Computed values

trigonal Mg2Pd3In (space group No. 164) | r2SCAN | shear modulus μ: 31.7 GPa | modulus of elasticity in tension: 87.2 GPa | Poisson's ratio (μ): 0.37 | theoretical density: 8.19 g/cm^3 | B: 116 GPa | A^U: 5.7
triclinic Ag2CuAuF6 (space group No. 2) | r2SCAN | calculated min. direct gap: 1.02 eV | calculated band gap including spin-orbit coupling: 0.85 eV
orthorhombic RbTlSe3 (space group No. 36) | r²SCAN+rVV10 | distance to the convex hull: 39 meV per atom | cohesive energy: 2.87 eV/atom | theoretical density: 5.65 g/cm^3 | heat of formation with spin-orbit effects included: -0.585 eV/atom
orthorhombic Y3Ru3Ga (space group No. 63) | r2SCAN | bare Drude plasma energy: 2.67 eV | minimum Drude plasma frequency over polarization directions: 2.41 eV | lowest plasmon frequency: 13.91 eV | −Re(ε)/Im(ε) at a wavelength of 633 nm: 0.05 | solar absorptance at zero transmittance: 42 % | daylight transmittance of a 10 nm film: 22 %
orthorhombic Ag2Au3In (space group No. 65) | r2SCAN | bare Drude plasma energy: 7.78 eV | minimum Drude plasma frequency over polarization directions: 7.62 eV | −Re(ε)/Im(ε) at a wavelength of 633 nm: 1.7 | solar absorptance at zero transmittance: 17 % | daylight transmittance of a 10 nm film: 36 % | width of the energy range where the principal components of Re ε differ in sign: 0.00 eV
cubic Cr3Ge (space group No. 223) | r2SCAN (remark: With all its spins parallel, the crystal lies 74 meV per spin above this order in r2SCAN, which is far less than in the model. So its spins don't follow the model, and none of these values can be relied on) | Curie–Weiss temperature: -2920 K
triclinic C12H19CuN5O2S (space group No. 2) | r²SCAN+rVV10 | average QTAIM charge of Cu: 1.03 e | average QTAIM charge of C: 0.31 e | average QTAIM charge of O: -0.69 e | average QTAIM charge of N: -1.02 e | average QTAIM charge of H: 0.09 e | average QTAIM charge of S: 0.12 e
U6Ni (space group I4/mcm) | r2SCAN | Ni-site Vzz: -1.84 ×10²¹ V/m² | Ni-site field-gradient asymmetry parameter: 0.00 | unsigned quadrupole coupling constant (QCC) of Ni: 7.21 MHz | position of the highest-frequency peak in the nickel NQR spectrum: 3.60 MHz